First-principles data

| formula | symmetry | case | lab value | functional | remark | result |
|---|---|---|---|---|---|---|
| NiAs-type nickel bismuthide | - | - | - | GGA-PBEsol | - | atomic volume 18.9 Å^3/atom |
| rock-salt VC | Fm-3m | B substituting for C, 1 in 16 | - | MACE-MPA-0 (machine-learned potential) | - | substitutional energy -0.41 eV |
| lead dichloride (PbCl2) | - | two-dimensional structure | - | GGA-PBE | - | CBM depth below vacuum 4.29 eV |
| ordered Zr0.75Ti0.25Se2 | Pmm2 | - | - | DFT-LDA | doubtful: it includes the strain energy of another functional's geometry | formation energy per atom -1.21 eV atom⁻¹ |
| (001) rutile-type molybdenum dioxide surface | - | 6.7 Å thick | - | r²SCAN | - | surface energy σ 1.57 J/m^2 |
| ScGaAl2S6 | R3 | Pb substitutional on Al (Pb_Al) (site 2 of 2), substitution level 1/6 | - | DFT-LDA | doubtful: it includes the strain energy of another functional's geometry | substitutional energy 3.05 eV |
| TiGeSi | F222 | - | - | GGA-PBE | - | cell length a 4.934 Å; b-axis lattice constant 8.470 Å; lattice parameter c 8.698 Å; mass density 5.430 g cm⁻³; average nearest-neighbor distance 2.596 Å; shortest nearest-neighbor distance 2.594 Å |
| SrCd2Sb2 | P-3m1 | (11-20) surface, 4.8 Å film | - | PET-OMat-S (machine-learned potential) | - | surface energy σ 0.37 J/m^2 |
| ThS | Fm-3m | (110) surface, 4.0 Å film | - | r²SCAN | - | average nearest-neighbor distance 2.845 Å; distance between the top and bottom atomic planes of the slab 2.507 Å; shortest nearest-neighbor distance 2.845 Å |
| 4H-tin(IV) sulfide | - | two-dimensional structure, 2-layer-thick film | SnS2 (P-3m1): ionisation energy = 6.54 eV | GGA-PBE | - | ionization potential (IP) 7.01 eV |
| (0001) AgCu3O2 surface | R-3m | 6.2 Å thick | - | DFT-LDA | - | CBM depth below vacuum 5.02 eV |
| ordered Hf0.5Zr0.5SnTe4 | - | two-dimensional structure | - | PET-OMat-S (machine-learned potential) | - | E_mix (reference: ZrSnTe4 and HfSnTe4 sheets of the same type) -0.163 meV per atom |
| BiSbSe3 | Pnma | - | - | HSE06@PBE | - | computed lowest direct bandgap 1.413 eV |
| (0001) Au2InGa2 surface | P63/mmc | 6.4 Å thick | - | r²SCAN | doubtful: the k-mesh, or the interpolation on it, may be too coarse | E_vac − EF 4.18 eV |
| ordered W0.5Mo0.5STe | Cm | two-dimensional structure, 2-layer-thick film | - | HSE06@PBE | - | computed band gap 1.61 eV |
| CaCdSn | P31m | neutral Sn vacancy (next to 6 Ca and 3 Cd), 27-atom cell | - | DFT-LDA | - | near-Fermi-level density of states (DOS, window half-width ≈ 0.4 eV) 0.243 states/eV per atom |
| In2Ga4N3As3 | P3m1 | - | - | GGA-PBE | - | near-Fermi-level density of states (DOS, window half-width ≈ 0.4 eV) 0.130 states/eV per atom |
| (010) SnGeSb2Te5 surface | Cm | 12.2 Å thick | - | r²SCAN+rVV10 | doubtful: it includes the strain energy of another functional's geometry | surface energy σ 0.30 J/m^2 |
| ordered W0.5Mo0.5SSe | Cm | two-dimensional structure, 1-layer | - | PBE+D3(BJ) | doubtful | CBM depth below vacuum 3.48 eV |
| Ag2Al5 | R-3m | neutral Ag self-interstitial (Ag_i), 28-atom supercell | - | GGA-PBEsol | - | near-Fermi-level density of states (DOS, window half-width ≈ 0.4 eV) 0.337 states/eV per atom |
| TiTaAl6 | P4/mmm | - | - | r²SCAN | - | cell length a 3.823 Å; lattice parameter c 8.554 Å |
| Ga4ScAlN6 | Cm | P substitutional on N (P_N) (site 2 of 6), substitution level 1/18 | - | r²SCAN+D3(BJ) | - | substitutional energy 3.86 eV |
| ordered Si0.25Ge0.75C | - | two-dimensional structure | - | GGA-PBE | - | average nearest-neighbor distance 1.832 Å; height difference Δz between the highest and lowest atoms 0.000 Å; cell length a 6.433 Å; average bond length from Si to its 3 closest atoms 1.803 Å; average bond length from Ge to its 3 closest atoms 1.876 Å |
| rock-salt NaCl | Fm-3m | - | electronic permittivity = 2.25 (table mostly at 300 K), refractive index = 1.52 (rock salt, at 2000 nm) | PBE+D3(BJ) | - | direction-averaged optical dielectric constant 2.547; n∞ (orientational average) 1.596; double refraction (ne − no) 0.000 |
| CuAlAsI | R3m | sheet, 1 layer | - | PBE+D4 | - | near-Fermi-level density of states (DOS, window half-width ≈ 0.2 eV) 0.635 states/eV per atom |
| ordered Zr0.5Hf0.25Ti0.25GeSi | C2 | - | - | MS2 | doubtful: it includes the strain energy of another functional's geometry | energy of mixing ΔE_mix (reference states: ZrTiGe2Si2 and ZrHfGe2Si2, both in space group C2) 0.327 meV per atom |
| CdI2-type hafnium diselenide | - | two-dimensional structure, 1-layer | - | PBE+rVV10L | - | CBM depth below vacuum 4.99 eV |
| In2GaAl3As6 | C2/m | neutral vacant Al site (Va_Al) (site 2 of 2), 36-atom supercell | - | PBE+D4 | - | near-Fermi-level density of states (DOS, window half-width ≈ 0.4 eV) 0.271 states/eV per atom |
| potassium chloroplatinite (K2PtCl4) | P4/mmm | - | a = 7.004 Å (tetragonal) | r²SCAN | - | cell length a 7.033 Å; lattice parameter c 4.127 Å |
| InGaN2 | P3m1 | (11-20) surface, 6.7 Å film | - | PBE+D4 | - | ionization potential (IP) 5.44 eV |
| ordered MnS0.5Se0.5 | P3m1 | - | - | GGA-PBEsol | not the ground state | avg. Fermi velocity vF 1.703 10⁵ m/s; maximum spin magnetic moment on a single atom 4.143 Bohr magnetons |
| ScInO3 | R-3 | - | - | GGA-PBEsol | - | electron effective mass m* 0.43 m₀ |